Computed values

* MgAu₂Al [I4/mmm]: LDA (remark: doubtful: it includes the strain energy of another functional's geometry) mixing energy relative to Mg₃Al and Au₃Al in the I4/mmm structure -360.0 meV atom⁻¹